Simulation summary

At the HISS level, Ti2CoRuPt2Al2 (C222) shows a mean atomic volume of 14.0 Å^3/atom.
At the DFT-HSE06 level, NbIn$_6$SbTe$_4$ (C2/m, No. 12) shows a mean atomic volume of 28.7 Å^3/atom.
At the PET-OMat-S (machine-learned potential) level, iridium nickel germanide (IrNiGe$_2$) (Pmc2$_1$, No. 26) shows a mean atomic volume of 14.8 Å^3/atom.
At the DFT-HSE06 level, Pb$_2$GeTe$_2$F$_2$ (P$\bar{4}$m2, No. 115) shows a mean atomic volume of 26.0 Å^3/atom.
According to DFT-PBEsol, scandium molybdenum carbide (Sc$_2$MoC$_2$) (C2/c, No. 15) has a mean atomic volume of 13.7 Å^3/atom.
According to DFT-PBEsol, magnesium lead tin telluride (MgPb$_3$Sn$_2$Te$_6$) (C2/m, No. 12) has a mean atomic volume of 31.4 Å^3/atom.
At the DFT-r2SCAN level, ZnCd$_2$S$_2$Te (P3m1, No. 156) shows a mean atomic volume of 26.4 Å^3/atom.
According to DFT-HSE06, FeIr3 (P2/m) has a mean atomic volume of 13.8 Å^3/atom.
According to DFT-PBEsol, ZrRhPdAl intermetallic (F$\bar{4}$3m, No. 216) has a mean atomic volume of 15.8 Å^3/atom.
At the SG4 level, indium gallium aluminum phosphide (In$_2$Ga$_3$AlP$_6$) (P$\bar{4}$m2, No. 115) shows a mean atomic volume of 21.7 Å^3/atom.
At the TM level, CuY3N (Pm-3m) shows a mean atomic volume of 21.0 Å^3/atom.
According to DFT-PBEsol, hafnium titanium zirconium nitride (Hf$_3$TiZr$_4$N$_2$) (Fmmm, No. 69) has a mean atomic volume of 17.5 Å^3/atom.
At the DFT-r2SCAN level, cesium potassium telluride (CsKTe) (R$\bar{3}$m, No. 166) shows a mean atomic volume of 52.7 Å^3/atom.
According to CHGNet 0.3.0 (machine-learned potential), InGaAl₂N₄ (I4̄, #82) has a mean atomic volume of 12.1 Å^3/atom.
According to PET-OMat-S (machine-learned potential), ZrZnIn$_2$ intermetallic (P4/mmm, No. 123) has a mean atomic volume of 20.5 Å^3/atom.
At the PET-MAD-S 1.6 (machine-learned potential) level, Sn$_2$SiGe$_5$ (Cm, No. 8) (biaxially strained by +3% in the (001) plane) shows a mean atomic volume of 26.3 Å^3/atom.